First-principles data

| Compound | Symmetry | System | Functional | Remark | Result | lab value |
|---|---|---|---|---|---|---|
| In3Sn | I4/mmm | - | LDA | - | average volume per atom 25.0 Å³ per atom | - |
| Zr2WIn | #123 | - | PBEsol | - | K0 132 GPa | - |
| Ga4GeAs2Se | #121 | at the lattice parameters of Ga4GeSb2Se | r2SCAN | without LO-TO splitting | ω_max(Γ) 251 1/cm | - |
| ScAg2Zn3 | #191 | - | TM | - | average volume per atom 16.6 Å³ per atom | - |
| Sn2Ge3C | #44 | - | PBEsol | - | density of electronic states g(E) within roughly 0.2 eV on either side of the Fermi level 0.127 states/eV per atom; Voigt–Reuss–Hill shear modulus 39.49 GPa; Hill-averaged Young's modulus 99.62 GPa; VRH Poisson's ratio 0.261; polycrystalline P-wave velocity 4.548 km s⁻¹; aggregate shear-wave velocity VS 2.585 km s⁻¹ | - |
| LaZr2Ir2 | #139 | at the lattice parameters of LaTa2Ir2 | HSE06 | - | calculated band-gap energy 0.00 eV | - |
| GaAl3PAs3 | #8 | (010) plane strained biaxially by -1.5% | PBEsol | - | calculated Eg (direct) 1.472 eV | - |
| Sb2S3 | #2 | - | PET-OMat-S+D3(BJ) (machine-learned potential) | - | formation energy -0.30 eV/atom | Sb2S3 (Pnma): formation enthalpy = -141.8 kJ/mol (298 K) |
| Mn6InGaC2 | #225 | [001] axis strained uniaxially by +1% | r2SCAN | - | magnetization M 1.97 μB/atom | - |
| MgPb4TeS3Se | #8 | - | HSE06 | - | average distance from S to its 6 nearest neighbors 2.966 Å; average distance from Te to its 6 nearest neighbors 3.106 Å | - |
| KRb2CuO2 | #139 | - | PBEsol | doubtful | hole conductivity effective mass (directional harmonic mean) 2.720 m₀ | - |
| Sr3Hf2PbO9 | #164 | at the lattice parameters of Ba3Hf2PbO9 | r2SCAN | - | lowest q = 0 optical phonon frequency ν_opt (minus sign if imaginary) -122.0 1/cm; mean electronic dielectric constant ε∞ 4.271; isotropically averaged refractive index n(λ → ∞) 2.067; birefringence (ne − no) -0.003 | - |
| antiperovskite Ca3SnO | Pm-3m | +2.25% biaxial strain in the (110) plane | r2SCAN | without LO-TO splitting | ω_max(Γ) 288 1/cm | - |
| Cd3ZnS3Se | #160 | - | Stillinger-Weber (force field) | - | average volume per atom 24.3 Å³ per atom | - |
| Sn3S3Se2Te | #146 | - | rVV10 | doubtful: the gap is so narrow that the bands may be inverted | effective mass of electrons 0.27 m₀ | - |
| GaB2N2P | #119 | (001) plane strained biaxially by +2.4% | PBEsol+D3 | - | calculated band-gap energy 0.69 eV | - |
| double perovskite LiLa2NbO6 | - | (001) plane strained biaxially by +0.5% | r2SCAN | - | E_strained − E_unstrained 0.323 meV atom⁻¹; average in-plane stress (tensile positive) 0.794 GPa | - |
| Mo3As2P | #190 | - | rev-vdW-DF2 | - | density of electronic states g(E) within roughly 0.4 eV on either side of the Fermi level 0.455 states/eV per atom; energy relative to the composition-weighted average of MoP and MoAs in their P-6m2 forms 20.42 meV atom⁻¹ | - |
| titanite-type CaGe2O5 | C2/c | +1% biaxial strain in the (001) plane | rigid-ion Morse (force field) | - | E_strained − E_unstrained 1.771 meV atom⁻¹; average in-plane stress (tensile positive) 2.361 GPa | - |
| Si5C | #119 | (001) plane strained biaxially by +1.5% | PET-OMAD-S (machine-learned potential) | - | E_strained − E_unstrained 3.964 meV atom⁻¹; average in-plane stress (tensile positive) 2.526 GPa | - |
| Hf3TiC2Ge2 | #156 | - | PBEsol | - | calculated band-gap energy 0.00 eV | - |
| MgHg2ZnTe4 | #156 | +3.38% shear deformation between [11-20] and [0001] | GW (G₀W₀@r²SCAN) | - | calculated Eg (direct) 0.836 eV | - |
| FeGa2Si | #194 | - | LDA | - | average volume per atom 13.1 Å³ per atom | - |
| Mo2AuC | P63/mmc | - | PET-OMAD-S (machine-learned potential) | - | lowest q = 0 optical phonon frequency ν_opt (minus sign if imaginary) 62.23 1/cm | - |